Calculated properties

Compound & Symmetry & Functional & Formation energy from the elements [eV/atom] \\
\hline
Ag2HgSnS3Te & Cm & SG4 & -0.15 \\